α-Ge$_{3}$N$_{4}$ was studied in the Wannier-Mott model (on r2SCAN's masses and permittivity) (remark: by the Wannier-Mott model), where its calculated binding energy of the exciton that the optical gap counts equals 0.13 eV. Within HSE06, ScLuN$_{2}$ (space group #166) is found to have a calculated least direct gap of 1.75 eV, a density of 8.32 g/cm³ and an energy above competing phases of 29 meV/atom.